Hf2WIrO8 (space group Cmmm), neutral O interstitial, 24-atom cell, from the pure elements / DFT-PBEsol / E_form: -1.25 eV